{"formula": "hydroxylated α-cristobalite SiO2(101) (single silanols, 4.9 OH/nm²)", "case": "band of the O-H stretch of OH bonded to Si (2 modes per cell) at the reacting site before the step O-H* + SiH3(NiPr2) → O-SiH3* + HNiPr2, 1.6 nm² per periodic cell", "xc": "DFT (PBEsol)", "remark": "not checked against measurements", "infrared intensity (per cell, field normal to the surface) [km/mol]": 3.4}
{"formula": "Ge(100)-(2×1), with one OH and one H on each dimer, and every OH on the same side of the row", "case": "band of the rock of CH3 bonded to Si (the highest in wavenumber of 3 such; 3 modes per cell) at the reacting site after the step O-H* + SiMe3(NMe2) → O-SiMe3* + HNMe2, 1.3 nm² cell", "xc": "DFT (PBEsol)", "remark": "not checked against measurements; the product may have lower forms", "infrared intensity (per cell, field normal to the surface) [km/mol]": 18}
{"formula": "a-HfO2 (6.7 OH/nm²)", "case": "band of the O-H stretch of hydrogen-bonded OH bonded to two Hf (the lower in wavenumber of 2 such; one mode per cell), 1.2 nm² per periodic cell", "xc": "r2SCAN+rVV10", "remark": "not checked against measurements; one small patch, and a learned potential made the glass", "infrared intensity (per cell, field normal to the surface) [km/mol]": 260}
{"formula": "pristine Si(001)(2×1)", "case": "band of the wag of AsH2 bonded to Si (one mode per cell) at the reacting site after the step AsH3(g) → AsH2* + H* (at the two atoms of one dimer (bare Si and bare Ge)), 2.4 nm² per periodic cell", "xc": "r2SCAN+rVV10", "remark": "not checked against measurements; this method's intensities are noisy on Si and Ge, and weak ones by twofold or more; the product may have lower forms", "infrared intensity (per cell, field normal to the surface) [km/mol]": 5.7}
{"formula": "β-Si3N4(0001) with 6.0 NH2 and 6.0 NH per nm²", "case": "band of the antisymmetric Si-N stretch of NH bonded to two Si (one mode per cell) at the reacting site after the step N-H* + SiMe3Cl → N-SiMe2Cl* + CH4, 1.5 nm² cell", "xc": "HSE06-D3(BJ)", "remark": "not checked against measurements; the product may have lower forms", "infrared intensity (per cell, field normal to the surface) [km/mol]": 130}
{"formula": "OH/H-terminated AlN(10-10) (one OH on each surface Al, one H on each surface N)", "case": "band of the O-H stretch of weakly hydrogen-bonded OH bonded to Al (6 modes per cell), 0.9 nm² per periodic cell", "xc": "DFT (PBEsol)", "remark": "not checked against measurements; rough, from few k-points", "infrared intensity (per cell, summed over both in-plane directions) [km/mol]": 1000}
{"formula": "pristine (0001) facet of alpha-Al2O3", "case": "band of the Al-O stretch of O bonded to two Al and Hf (mixed with the skeletal bend at Al bonded to six O; one mode per cell) at the reacting site after the step HfCl4 → HfCl3* + Cl*, 1.4 nm² per periodic cell", "xc": "r2SCAN+rVV10", "remark": "not checked against measurements; the product may have lower forms; less sure, as it couples to atoms that were held", "infrared intensity (per cell, field normal to the surface) [km/mol]": 60}
{"formula": "adsorbate-free Ru(0001)", "case": "band of the skeletal bend at C bonded to two C and N (mixed with the skeletal bend at CH bonded to two C and Ru; the 3rd highest in wavenumber of 3 such; one mode per cell) at the reacting site after the step aniline → NHPh* + H* (aniline dissociates at a bond to H), 1.0 nm² per periodic cell", "xc": "rev-vdW-DF2", "remark": "not checked against measurements; the product may have lower forms", "infrared intensity (per cell, field normal to the surface) [km/mol]": 0.2}
{"formula": "otherwise clean GaN(10-10)", "case": "band of the bend of GaH bonded to three N (mixed with the skeletal bend at NH bonded to three Ga; one mode per cell) at the reacting site before the step H* + H* → H2(g) (at two bonded surface atoms (Ga-H and N-H)), 1.3 nm² per periodic cell", "xc": "r2SCAN+rVV10", "remark": "not checked against measurements", "infrared intensity (per cell, field normal to the surface) [km/mol]": 5.8}
{"formula": "bare Co(0001)", "case": "band of the in-plane vibration of H bonded to three Co (the lower in wavenumber of 2 such; one mode per cell) at the reacting site after the step EtSH → SEt* + H* (EtSH dissociates at a bond to H), 0.8 nm² cell", "xc": "r2SCAN+rVV10", "remark": "not checked against measurements; the product may have lower forms", "infrared intensity (per cell, field normal to the surface) [km/mol]": 0.0}